First-principles data

Compound	Space group	Theory	Calculated E_gap [eV]
PbPtSr	P2_13	DFT-LDA	0.00
FeOsSrS6	P-31m	HSE	0.00